{"compound": "perovskite YTiO3", "space_group": "Pnma", "system": "Ge substituting for O (4-fold site), 1 in 24", "method": "r2SCANh", "remark": "doubtful", "calculated maximum gap around the Fermi energy [eV]": 0.925, "lab value": "undoped YTiO3 (Pnma): band gap = 1.0 eV (Mott gap, approximate)"}